Computed values

DFT (r2SCAN) run on Na4C4PN3 [Fmm2] (remark: doubtful: the cell and its end members may not have kept one structure) finished: energy relative to the composition-weighted average of NaCN and NaCP in their Pmmn forms = 56.26 meV atom⁻¹